First-principles data

r²SCAN run on a-InGaZnO4, H atom (of a hydroxyl; nearest O at 0.979 and 2.01 Å; its O has Zn at 1.91 Å (which has 4 O), Ga at 2.13 Å (5 O), In at 2.31 Å (6 O)) at interstitial H (charge +1; as a hydroxyl; nearest metals Zn at 2.2 Å, In at 2.5 Å, In at 2.6 Å, Ga at 2.6 Å and In at 2.7 Å) (remark: such values missed their lab check, which had only other elements; a learned potential made the glass) finished: quadrupole coupling C_Q of ²H = 0.252 MHz, field-gradient asymmetry η = 0.04